HSE06 with spin-orbit coupling where it matters, over all directions gives Ga$_7$AlSb$_8$ (F$\bar{4}$3m) an electron effective mass of 0.07 m_0.
HSE06 with spin-orbit coupling where it matters, over all directions predicts that TeO$_3$ (R32) (carriers: electrons) has an electron effective mass of 0.38 m_0.
HSE06 with spin-orbit coupling where it matters predicts that Tl$_2$Ge$_2$O$_7$ (Imma) has an electron effective mass of 0.18 m_0.
HSE06 with spin-orbit coupling where it matters, over all directions gives In$_3$GaN$_4$ (Pmn2$_1$) (carriers: electrons) an electron effective mass of 0.11 m_0.
HSE06 with spin-orbit coupling where it matters, over all directions predicts that CdIn$_3$GeN$_5$ (C222$_1$) (carriers: electrons) has an electron effective mass of 0.11 m_0.
HSE06 with spin-orbit coupling where it matters, over all directions predicts that MgIn$_2$GeN$_4$ (I$\bar{4}$2m) has an electron effective mass of 0.18 m_0.
HSE06 with spin-orbit coupling where it matters, over all directions predicts that Hg$_5$Al$_2$Te$_8$ (I$\bar{4}$m2) has an electron effective mass of 0.10 m_0.